formula & symmetry & theory & result & measured \\
\hline
α-rhombohedral B & - & r2SCAN+rVV10 & calculated density 2.49 g/cc; formation energy ΔEcp relative to the most competing phases 0 meV/atom; cohesive energy 6.30 eV/atom & B (phase not stated): density = 2460 kg/m³, or 2.46 g/cm³ (298 K); B (rhombohedral, R-3m): cohesive energy = 5.77 eV per atom \\
MgCuAs & Pnma & r2SCAN+rVV10 & calculated density 5.59 g/cc; formation energy ΔEcp relative to the most competing phases 10 meV/atom; cohesive energy 3.43 eV/atom & - \\
Y15CoSe16S16 & P1 & r2SCAN & calculated density 4.50 g/cc; formation energy ΔEcp relative to the most competing phases 37 meV/atom; cohesive energy 5.03 eV/atom & - \\
CaBe2N2 & I4/mcm & r2SCAN & calculated density 2.73 g/cc; formation energy ΔEcp relative to the most competing phases -92 meV/atom; cohesive energy 5.13 eV/atom & - \\
InCrO4 & Cmmm & r2SCAN+U & calculated density 5.78 g/cc; formation energy ΔEcp relative to the most competing phases 169 meV/atom & - \\
LiTl3O2 & C2/m & vdW-DF-cx & calculated density 9.29 g/cc; formation energy ΔEcp relative to the most competing phases 99 meV/atom & - \\
ZrTe2S & P21/m & rev-vdW-DF2 & calculated density 5.78 g/cc; formation energy ΔEcp relative to the most competing phases 57 meV/atom; density of states at the Fermi level 0.37 per eV per atom & - \\
YTa3N6 & P21/m & r2SCAN+rVV10 & calculated density 10.54 g/cc; formation energy ΔEcp relative to the most competing phases 49 meV/atom; cohesive energy 7.27 eV/atom & - \\
BaIn2Te2Se2 & F222 & r2SCAN+rVV10 & calculated density 5.37 g/cc; formation energy ΔEcp relative to the most competing phases 41 meV/atom; cohesive energy 3.63 eV/atom & - \\
Tl2GeTe5 & P4/mbm & r2SCAN+rVV10 & calculated density 7.19 g/cc; formation energy ΔEcp relative to the most competing phases -3 meV/atom; cohesive energy 2.85 eV/atom & density = 7.34 g/cm³ (tetragonal, X-ray density) \\
Sr16Al24O48Se3Cl & F-43m & r2SCAN & calculated density 3.16 g/cc; formation energy ΔEcp relative to the most competing phases 12 meV/atom; cohesive energy 6.06 eV/atom; density of states at the Fermi level 0.04 per eV per atom & - \\
LiNb7O12 & P21/c & r2SCAN & calculated density 5.58 g/cc; formation energy ΔEcp relative to the most competing phases 63 meV/atom; cohesive energy 6.62 eV/atom & - \\
TlBa7W8O32 & I-4 & B3LYP & calculated density 6.31 g/cc; formation energy ΔEcp relative to the most competing phases 22 meV/atom & - \\
Ni5Si3 & P63/mcm & r2SCAN & calculated density 7.05 g/cc; formation energy ΔEcp relative to the most competing phases 38 meV/atom; cohesive energy 5.14 eV/atom; density of states at the Fermi level 0.38 per eV per atom & - \\
Dy2Er3S7 & C2/m & r2SCAN & calculated density 6.53 g/cc; formation energy ΔEcp relative to the most competing phases -7 meV/atom; density of states at the Fermi level 0.11 per eV per atom & - \\
Ga2TeSe2 & Cc & r2SCAN+rVV10 & calculated density 5.29 g/cc; formation energy ΔEcp relative to the most competing phases 31 meV/atom; cohesive energy 3.35 eV/atom & - \\
NiMnP2O7 & C2 & r2SCAN+U & calculated density 3.97 g/cc; formation energy ΔEcp relative to the most competing phases 0 meV/atom & - \\
Cd8GeSi8Sb15 & C2 & HSEsol & calculated density 5.42 g/cc; formation energy ΔEcp relative to the most competing phases 91 meV/atom & - \\
Y2MgTe4 & R-3m & r2SCAN+rVV10 & calculated density 5.27 g/cc; formation energy ΔEcp relative to the most competing phases 72 meV/atom; cohesive energy 4.36 eV/atom & - \\
ZnAl2S4 & I-4 & r2SCAN & calculated density 2.82 g/cc; formation energy ΔEcp relative to the most competing phases -23 meV/atom; cohesive energy 4.12 eV/atom & ZnAl2S4 (wurtzite, P63mc): density = 2.63 g/cm³ (prepared at 1100 C, pycnometry) \\
CoAl3O6 & R3 & r2SCAN+U & calculated density 4.60 g/cc; formation energy ΔEcp relative to the most competing phases 23 meV/atom & - \\
Sr4Ru2O9 & P321 & r2SCAN & calculated density 5.30 g/cc; formation energy ΔEcp relative to the most competing phases -50 meV/atom; cohesive energy 5.34 eV/atom & - \\
V6PtGe & Pm-3 & OFR2 & calculated density 8.92 g/cc; density of states at the Fermi level 1.46 per eV per atom & - \\
Na2Bi & Immm & r2SCAN & calculated density 5.04 g/cc; formation energy ΔEcp relative to the most competing phases 20 meV/atom; cohesive energy 1.93 eV/atom; density of states at the Fermi level 0.18 per eV per atom & - \\